Calculated properties

compound & space group & system & method & result \\
\hline
MoSn3S8 & R-3m & - & PBEsol & density of states within about 0.4 eV of the Fermi level 0.482 states/eV per atom \\
NbTiS$_{4}$ & Pmn2$_{1}$ & - & LAK & density of states within about 0.4 eV of the Fermi level 0.428 states/eV per atom \\
Ta$_{2}$Nb$_{3}$VN$_{6}$ & P3m1 & ordering with P3m1 symmetry, 0% of pairs unlike & r2SCAN+rVV10 & density of states within about 0.4 eV of the Fermi level 0.112 states/eV per atom \\
Ta3Mo3C4Si2 & P-3m1 & - & PBEsol & density of states within about 0.4 eV of the Fermi level 0.542 states/eV per atom \\
linnaeite (tricobalt tetrasulfide) & - & - & PBEsol & density of states within about 0.4 eV of the Fermi level 0.650 states/eV per atom \\
BaMnZn$_{2}$ & P4/mmm & ferromagnetic & LAK & density of states within about 0.4 eV of the Fermi level 0.473 states/eV per atom; spin polarisation near the Fermi level -7.28 %; largest spin moment on one atom 4.050 μB \\
ordered Hf$_{0.125}$Zr$_{0.875}$N & C2/m & -0.75% biaxial strain parallel to (001) & PBE & density of states within about 0.4 eV of the Fermi level 0.308 states/eV per atom \\
CrTaNbC$_{3}$ & Amm2 & AFM stacking of FM (100) layers & PBE & density of states within about 0.4 eV of the Fermi level 0.330 states/eV per atom; largest spin moment on one atom 2.191 μB \\